DFT results

At the HSE06 level, KIrS₂ (P-3m1) shows a V/N of 20.2 Å³ per atom.

At the PBEsol level, LaCoInGaBi (P-1) (P-1 order) shows a V/N of 23.5 Å³ per atom.